DFT results

Crystal	Space group	Case	Theory	Result
Fe3InCd2	P4/mmm	-	TASK	magnetic moment per atom 1.44 Bohr magnetons per atom
Co4Ag3	R-3m	-	PBEsol	magnetic moment per atom 0.95 Bohr magnetons per atom
MgLi2SiTe4	I-42m	-	PET-OMat-S+D3(BJ) (machine-learned potential)	formation enthalpy -0.59 eV per atom
TiSn2Se6	-	two-dimensional (2D) nanosheet, +2% biaxial strain in its plane	PBEsol	ionization potential (IP) 5.82 eV